r2SCAN+rVV10 gives polar orthorhombic ZrO2 (space group Pca2_1) with 6.25% of the cations replaced by Zn and 6.25% by W (stress-free, one quasi-random Zr28Zn2W2O64 cell) a ⟨ε^S⟩, static relative permittivity of 26.7, a long-axis (a) static dielectric constant, strain-clamped of 22.1, an ε_22^S (static) of 28.6 and a static k value along the polar c axis at fixed strain of 29.3. r2SCAN meta-GGA gives the polar Pca2₁ phase of ZrO2 with 12.5 cat.% Tb and compensating vacancies on 3.12% of O sites (stress-free, one quasi-random Zr28Tb4O62 cell) (remark: a more distorted form of the stress-free polar phase is lower) a ⟨ε^S⟩, static relative permittivity of 26.7, a long-axis (a) static dielectric constant, strain-clamped of 21.3, an ε_22^S (static) of 26.7 and a static k value along the polar c axis at fixed strain of 32.0. r2SCAN+rVV10 with PBEsol's Born charges and ε∞ predicts that Ruddlesden-Popper-type Ba4Hf3O10 ((001) film at +2% biaxial strain, space group I4/mmm, the ideal Ruddlesden-Popper cell's axes a ≤ b, single domain at 0 K and fixed strain) (remark: not checked against measurements; functionals give different space groups) has a mean static dielectric constant ε_0 of 42.1, a static ε_r perpendicular to the film surface of 20.8, a static dielectric constant ε_0 in the a direction of 52.7, a static dielectric tensor component ε_bb of 52.7 and a static permittivity parallel to the c axis of 20.8. DFT (PBEsol) predicts that m-phase HfO2 (P21/c) containing calcium at 6.25% and niobium at 12.5% of all cations (stress-free, one quasi-random Hf26Nb4Ca2O64 cell) has a ⟨ε^S⟩, static relative permittivity of 19.7, an ε_min^S (static, smallest principal value) of 15.9, an intermediate principal static κ at fixed strain of 20.6 and an ε_max^S (static, largest principal value) of 22.6. HSE06 hybrid DFT gives m-phase Hf0.5Zr0.5O2 (P21/c) containing lanthanum at 12.5% and molybdenum at 6.25% of all cations (stress-free, one quasi-random Hf13Zr13La4Mo2O64 cell) (remark: the monoclinic phase is strongly distorted) a ⟨ε^S⟩, static relative permittivity of 27.3, an ε_min^S (static, smallest principal value) of 18.8, an intermediate principal static κ at fixed strain of 30.4 and an ε_max^S (static, largest principal value) of 32.6. DFT-LDA predicts that tetragonal (P42/nmc) HfO2:La with La at a cation-site fraction of 6.25% and compensating V_O at an O-site fraction of 1.56% (clamped to the polar phase's (001) plane at 0% biaxial strain, in its own lowest orientation, one quasi-random Hf30La2O63 cell) (remark: the same calculation in r2SCAN+rVV10 missed its lab check; the tetragonal cell is distorted, and is tetragonal only on average) has a ⟨ε^S⟩, static relative permittivity of 28.5, a through-thickness static dielectric constant κ at constant strain, for a film with its fourfold axis along the normal of 24.0, an ε_min^S (static, smallest principal value) of 23.8, an intermediate principal static κ at fixed strain of 24.0 and an ε_max^S (static, largest principal value) of 37.6. DFT (PBEsol) predicts that anatase-type TiO2 doped with 1 Ti-site La and 1 O-site Cl per 16 formula units (lowest arrangement found, stress-free, space group P1, the ideal anatase cell's axes a ≤ b, single domain at 0 K and fixed strain) (remark: the same calculation in r2SCAN+rVV10 missed its lab check; the cell is polar, so this may be a frozen ferroelectric's response) has a mean static dielectric constant ε_0 of 39.9, a static dielectric constant ε_0 in the a direction of 47.6, a static dielectric tensor component ε_bb of 47.8 and a static permittivity parallel to the c axis of 24.2. DFT (PBEsol) gives tetragonal (P42/nmc) Hf0.5Zr0.5O2:Eu with Eu at a cation-site fraction of 12.5% and compensating V_O at an O-site fraction of 3.12% (stress-free, one quasi-random Hf14Zr14Eu4O62 cell) (remark: the same calculation in r2SCAN+rVV10 missed its lab check; the tetragonal cell is distorted, and is tetragonal only on average; nearer to cubic than to tetragonal) a ⟨ε^S⟩, static relative permittivity of 32.6, an ε_min^S (static, smallest principal value) of 27.3, an intermediate principal static κ at fixed strain of 33.0 and an ε_max^S (static, largest principal value) of 37.5. DFT-LDA predicts that tetragonal (P42/nmc) ZrO2 with Sc on 12.5% of the cation sites and compensating vacancies on 3.12% of the O sites (clamped to the polar phase's (111) plane at 0% biaxial strain, in its own lowest orientation, one quasi-random Zr28Sc4O62 cell) (remark: the same calculation in r2SCAN+rVV10 missed its lab check) has a ⟨ε^S⟩, static relative permittivity of 36.5, an out-of-plane static dielectric constant (constant strain, fourfold axis ~55° from the surface normal) of 33.9, an ε_min^S (static, smallest principal value) of 22.7, an intermediate principal static κ at fixed strain of 41.6 and an ε_max^S (static, largest principal value) of 45.2. r2SCAN+rVV10 predicts that silicon and tin co-doped tetragonal-phase ZrO2 (P42/nmc), at 3.12% and 3.12% of cation sites, respectively (stress-free, one quasi-random Zr30SiSnO64 cell) (remark: this method missed its lab check) has a ⟨ε^S⟩, static relative permittivity of 44.4, an ε_min^S (static, smallest principal value) of 19.2, an intermediate principal static κ at fixed strain of 55.7 and an ε_max^S (static, largest principal value) of 58.2. DFT (PBEsol) predicts that perovskite BaTiO3 with 1 Ba replaced by Na and 1 O by F in a supercell of 8 formula units (lowest arrangement found, stress-free, space group P1, pseudocubic axes a ≤ b ≤ c, single domain at 0 K and fixed strain) (remark: the same calculation in r2SCAN+rVV10 missed its lab check; a very soft mode makes the permittivity uncertain along one axis; functionals disagree over twofold along one direction; functionals give different space groups; the cell is polar, so this may be a frozen ferroelectric's response) has a mean static dielectric constant ε_0 of 240, a static dielectric constant ε_0 in the a direction of 640, a static dielectric tensor component ε_bb of 50.2 and a static permittivity parallel to the c axis of 33.5. DFT-LDA predicts that the perovskite modification of KTaO3 ((110) film at -2% biaxial strain, space group Cmmm, pseudocubic axes a ≤ b, single domain at 0 K and fixed strain) (remark: the same calculation in r2SCAN+rVV10 missed its lab check; a very soft mode makes the permittivity uncertain normal to the film; functionals disagree on whether it's polar; the soft mode is very sensitive to the pseudopotentials) has a mean static dielectric constant ε_0 of 481, a static ε_r perpendicular to the film surface of 1110, a static dielectric constant ε_0 in the a direction of 700, a static dielectric tensor component ε_bb of 700 and a static permittivity parallel to the c axis of 48.1. DFT (PBEsol) predicts that Ruddlesden-Popper Sr5Ti4O13 with 1 K for Sr and 1 Ta for Ti in 2 formula units (lowest arrangement found, stress-free, space group C2, the ideal Ruddlesden-Popper cell's axes a ≤ b, single domain at 0 K and fixed strain) (remark: the same calculation in r2SCAN+rVV10 missed its lab check; the cell is polar, so this may be a frozen ferroelectric's response) has a mean static dielectric constant ε_0 of 187, a static dielectric constant ε_0 in the a direction of 259, a static dielectric tensor component ε_bb of 272 and a static permittivity parallel to the c axis of 30.5. DFT (PBEsol) predicts that m-phase ZrO2 (P21/c) containing strontium at 6.25% and niobium at 12.5% of all cations (stress-free, one quasi-random Zr26Nb4Sr2O64 cell) has a ⟨ε^S⟩, static relative permittivity of 22.6, an ε_min^S (static, smallest principal value) of 17.9, an intermediate principal static κ at fixed strain of 24.0 and an ε_max^S (static, largest principal value) of 25.9. DFT (PBEsol) gives monoclinic (P21/c) HfO2 with Ce on 12.5% of the cation sites (clamped to the polar phase's (001) plane at -2% biaxial strain, in its own lowest orientation, one quasi-random Hf28Ce4O64 cell) (remark: not checked against measurements; the monoclinic phase is strongly distorted) a ⟨ε^S⟩, static relative permittivity of 20.5, a static relative permittivity perpendicular to the film plane, strain held fixed, long axis along the normal and twofold axis lying in the plane of 18.6, a tr(ε_∞)/3 of 5.28, an ε_min^S (static, smallest principal value) of 18.3, an intermediate principal static κ at fixed strain of 19.1 and an ε_max^S (static, largest principal value) of 24.0. DFT (PBEsol) predicts that tetragonal (P42/nmc) Hf0.5Zr0.5O2 with Al on 6.25% of the cation sites, Ti on 3.12% of the cation sites and compensating vacancies on 1.56% of the O sites (stress-free, one quasi-random Zr15Hf14Al2TiO63 cell) (remark: the same calculation in r2SCAN+rVV10 missed its lab check; the tetragonal cell is distorted, and is tetragonal only on average) has a ⟨ε^S⟩, static relative permittivity of 31.7, an ε_min^S (static, smallest principal value) of 21.7, an intermediate principal static κ at fixed strain of 36.1 and an ε_max^S (static, largest principal value) of 37.4.